Computed values

According to r2SCAN with spin-orbit coupling, by independent particles and with the shift to HSE06's gap, Cu1 Na1 S1 (P6₃/mmc, No. 194) (gap: HSE06, wavelength: 589, thickness: 500) has a spread of the onset of absorption between polarisations with spin-orbit coupling of 2.58 eV, an absorption coefficient at 589 nm with spin-orbit coupling of 4.78 per μm, a limiting solar efficiency of a film 500 nm thick with spin-orbit coupling of 30.8 % and an electronic permittivity by independent particles with spin-orbit coupling of 5.71.
At the r2SCAN with spin-orbit coupling, by independent particles and with the shift to G0W0's gap level, Cl6 Mg1 Te1 (R3, No. 146) (gap: G0W0, wavelength: 230, thickness: 500) shows a spread of the onset of absorption between polarisations with spin-orbit coupling of 0.00 eV, a limiting solar efficiency of a film 500 nm thick with spin-orbit coupling of 0.0 %, an electronic permittivity by independent particles with spin-orbit coupling of 3.94 and a Abbe number with spin-orbit coupling of 20.2.
At the r2SCAN with spin-orbit coupling, by independent particles and with the shift to HSE06's gap level, K3CuAu2As2 (C2/m) (gap: HSE06, wavelength: 589, thickness: 500) shows a spread of the onset of absorption between polarisations with spin-orbit coupling of 1.09 eV, a limiting solar efficiency of a film 500 nm thick with spin-orbit coupling of 29.8 % and an electronic permittivity by independent particles with spin-orbit coupling of 8.65.
According to r2SCAN with spin-orbit coupling, by independent particles and with the shift to HSE06's gap, C2 Li1 O6 Sb1 (R-3, No. 148) (gap: HSE06, wavelength: 589, thickness: 500) has a spread of the onset of absorption between polarisations with spin-orbit coupling of 0.00 eV, an absorption coefficient at 589 nm with spin-orbit coupling of 0.00 per μm, an electronic permittivity by independent particles with spin-orbit coupling of 3.96 and a Abbe number with spin-orbit coupling of 20.1.